DFT results

r2SCAN+SOC predicts that the (101) surface of Hf2Ru in P4/mmm (12.3 Å film) has an electronic density of states near the Fermi level (within about 0.2 eV) of 0.768 states/eV per atom. HISS predicts that the (110) facet of Y$_{5}$ScCu$_{4}$ in P4/mmm (9.7 Å film) has an electronic density of states near the Fermi level (within about 0.2 eV) of 0.788 states/eV per atom.